1. pristine surface of amorphous InGaZnO4, C atom (bonded to 3 H and C; 0.6 Å above the adsorbate-free surface's top heavy atom; one of 2 alike) of intact adsorbed AlEt3, at a coverage of 0.86/nm²: HSE06 ΔSCF on r²SCAN+rVV10 geometries (remark: its lab check passed, but had no case like this; one small patch, and a learned potential made the glass; at best metastable, as a reacted form is lower) BE(C 1s) relative to E_vac of the surface prior to adsorption (single-line experimental calibration) 289.77 eV
2. Ru(0001), with a quarter layer of O in hcp hollows (2×2), C atom (in C4F5; bonded to F and C, and to O of the surface) of reacted hexafluorobutadiene (split into F (on Ru) and C4F5 (on O and Ru)), coverage 0.99 per nm²: r²SCAN ΔSCF on r²SCAN+rVV10 geometries (remark: its lab check passed, but had no case like this; other products may be lower) C 1s XPS peak position on a Fermi-referenced binding-energy scale calibrated with one measured line 287.73 eV
3. a-Si3N4 with 4.3 NH2/nm² and 4.3 NH/nm², reaction CHO2* + H2O → HCOOH + OH* at a full inhibitor layer of HCOOH (bound by HCOOH + NH2* → CHO2* + NH3; 4.3 per nm²), 1.16 nm² of surface per supercell: rev-vdW-DF2//r²SCAN+rVV10 (remark: r2SCAN+rVV10 missed its lab check on layers' densities and losses; its edge-sharing tetrahedra may be unusually reactive; one patch of a glass that a learned potential made; the slab has a lower form) ΔE‡ (from the adsorbed state) 0.70 eV, transition-state energy relative to the separated reactants 0.25 eV, final-state energy with products adsorbed, relative to reactants at infinite separation -0.17 eV, reaction energy from the separated reactants to the separated products -0.13 eV, by-product desorption energy 0.03 eV
4. 2,3-dimethyl-1,3-butadiene adsorbed on bare Cu(111), molecular adsorbate, areal density 1.14 nm⁻²: r²SCAN+rVV10 net atoms-in-molecules (Bader) charge on the adsorbate -0.33 e, ΔΦ -1.22 eV
5. layer of atomic F on the Ir(111) surface, F areal density 5.2 atoms nm⁻²: rev-vdW-DF2 (remark: this method missed its lab check on pure metals; metastable, as a structure with another adatom moved lies lower) mean adsorption energy per F atom (F taken from gaseous HF minus ½ H2, negative if exothermic) 0.26 eV
6. methylated a-SiO2 (SiOCH model) with 2.8 Si-CH3 and 1.4 OH per nm², reaction [CO2]H* + RuO4 → [CO2]ORuO2(OH)* at a full inhibitor layer of HCOOH (bound by HCOOH + OH* → CHO2* + H2O; 1.4 per nm²), less one molecule per cell,, lateral cell area 1.45 nm², under 10 Pa of gas: transition-state theory on optB88-vdW//r²SCAN+rVV10 (remark: not checked against measurements; one patch of a glass that a learned potential made; the slab may have a lower form; with estimated vibrations) Arrhenius activation energy for reaction from the adsorbed state (250 °C) 0.78 eV, log10 of the first-order rate constant for reaction of the adsorbed species, in s⁻¹, at 250 °C 4.4, log10 of the backward rate constant (s⁻¹) at 250 °C -3.9, log10 of the reactive sticking probability at 250 °C -5.8
7. the gas-phase reaction Al(C2H5)2Cl → Al(C2H5)Cl + C2H5: rev-vdW-DF2//PBE0-D3(BJ) (remark: not checked against measurements) molar reaction enthalpy at 298 K 297.0 kJ/mol
8. Cl⁻ + Si(OH)⁺ ion-pair channel of gas-phase SiCl(OH) under electron impact: CCSD(T)//ωB97X-D3(BJ) (remark: not checked against measurements) thermochemical threshold Eth(0 K) 7.71 eV
9. zincblende gallium arsenide [F-43m], Sn_Ga-H_i complex, charge state 0, C_3v symmetry: RPBE at r²SCAN's lattice bond length r(H–Sn) at the defect centre (64-site cell, one-point Brillouin-zone sampling) 1.837 Å
10. Mo [Im-3m], in tension along [110], other stresses relaxed: r2SCAN meta-GGA (remark: not checked against measurements; approximate; only a few wavevectors were tested) soft-phonon-limited theoretical strength (true stress) 39.4 GPa, tensile ε_eng at instability onset 20.1 %
11. Sb(SiH3)3⁺ → Sb(SiH3)2⁺ + SiH3 (gas phase): ωB97M-V//ωB97X-D3(BJ) (remark: not checked against measurements) energy of dissociation at 0 K 2.68 eV
12. sapphire (alumina), Co_i, net magnetization 0 μB (q = +3), 1 μB (q = +2), metastable geometry for q = +2: HSE06 hybrid DFT (remark: such values missed their lab check) emission bandwidth at 0 K for electron capture by a center of charge +3 0.83 eV
13. Ruddlesden-Popper phase Sr3Hf2O7, (001) film at +2% biaxial strain, space group Cmc21, the ideal Ruddlesden-Popper cell's axes a ≤ b, single domain at 0 K and fixed strain: DFT-LDA (remark: not checked against measurements) mean static dielectric constant ε0 27.8, static dielectric constant εs normal to the film plane 15.9, static εr (E ∥ a) 33.8, static dielectric constant along b 33.8, static dielectric constant along c 15.9
14. gaseous PdOF⁻, triplet, anion of: fluorooxopalladium: ωB97X-D3(BJ) Hirshfeld charge of the palladium atom 0.17 e, Hirshfeld charge of the oxygen atom -0.58 e, Hirshfeld charge of the fluorine atom -0.59 e, Hirshfeld spin population ρ_spin(Pd) 0.99, Hirshfeld spin population ρ_spin(O) 0.94, Hirshfeld spin population ρ_spin(F) 0.07
15. EI fragmentation of gaseous Ca(OH) to Ca⁺ (Ca(OH) + e⁻ → Ca⁺ + OH + 2e⁻): CCSD(T)//ωB97X-D3(BJ) (remark: not checked against measurements) thermochemical threshold Eth(0 K) 10.17 eV
16. dititanium nitride [P4_2/mnm], interstitial Si diffusion: PBEsol on r²SCAN geometries (remark: not checked against measurements; a lower, disordered structure isn't counted) diffusion barrier along [001] 0.17 eV, migration energy for three-dimensional diffusion 2.46 eV, transition-state solution energy of Si, highest saddle, vs. elemental bulk Si 3.11 eV, energy cost of the true interstitial over the most stable form, where it replaces a host atom on its site 0.00 eV, migration barrier for purely interstitial diffusion, without occupying a host lattice site 0.17 eV
17. otherwise H-covered Si(001)-2×1, band of the twist of BH2 bonded to Ge and Si (mixed with the wag of H bonded to B and Si; one mode per cell) at the reacting site after the step B2H6(g) → BH3* + BH3(g) (at the two atoms of one dimer (bare Si and bare Ge)), 2.4 nm² cell: DFT (PBEsol) (remark: the product may have lower forms) harmonic vibrational wavenumber ν̃ 898 cm⁻¹
18. chain-breaking step C6* → 2 CCC* on the Si-terminated NbSi2(10-12) slab, chain-C6: a chain of bare carbon atoms: optB88-vdW//rev-vdW-DF2 (remark: not checked against measurements; the surface itself rearranges) energy of reaction with all species adsorbed separately -0.49 eV
19. HZO [Pc], F_O-H_i complex, polar orthorhombic phase, Hf and Zr in alternate (001) planes, charge 0, at a 3-fold site of O, C1 symmetry, local vibrational mode: the 2nd highest of 3: HSE06 at r²SCAN's lattice harmonic vibrational frequency (96-site supercell, single k-point) 1217 cm⁻¹
20. diffusion of the Al vacancy along the coincidence interface of Al3Sc(111) with Si-terminated 3C-SiC(111), near-coincidence 4:13 cell, rotated through 13.9°, SiC layer under 4.1% and 4.1% in-plane strain: r2SCAN meta-GGA (remark: this method missed its lab check; an idealized interface) diffusion barrier along [10-1] 1.37 eV, diffusion barrier along [-12-1] 1.37 eV, migration barrier along the easiest direction, referenced to bulk 0.31 eV, migration barrier in the easiest direction minus the bulk's, plus the segregation energy -0.46 eV
21. one Ga atom on free-standing pristine monolayer 1T-PtSe2: RPBE on r²SCAN+rVV10 geometries (remark: not checked against measurements; a trap on the path costs more to leave) energy barrier for passing through the monolayer from the landing site 1.68 eV
22. exchange reaction TiBr4(g) + AlCl3(g) → TiBr3Cl(g) + AlBrCl2(g): r²SCAN-D4//ωB97X-D3(BJ) (remark: not checked against measurements) ΔH of reaction at 298 K 2.2 kJ/mol
23. a-InGaZnO (In:Ga:Zn = 2:2:1), In atom (with a share of the trapped electrons; neighbours O at 2.15, 2.15, 2.28, 2.40 and 2.59 Å; nearest metal In at 2.90 Å; 2.73 Å from the defect) at interstitial H (charge -1; as a hydroxyl; nearest metals In at 2.6 Å, In at 2.6 Å, In at 2.7 Å, Ga at 2.8 Å and In at 2.8 Å): r2SCAN meta-GGA (remark: not checked against measurements; a learned potential made the glass; it may ionize in a larger cell; metals trap two of the electrons, and in HSE06 such forms are almost never as stable as charge +1; without the cell's charged background, about 0.2 eV higher per unit of positive charge; with the core hole its sign may differ) initial-state chemical shift of the In 1s binding energy from its mean in the defect-free film -0.01 eV, change in the atom's initial-state In 1s binding energy on introducing the defect -0.07 eV
24. V_Cu on the Al–Cu-terminated C2/m CuAl(100) surface, most stable ideal bulk termination, β = 125° cell setting: r2SCAN meta-GGA (remark: this method missed its lab check on pure metals' adatoms; this ideal face wouldn't be stable in equilibrium) diffusion barrier Em along [0-10] 0.99 eV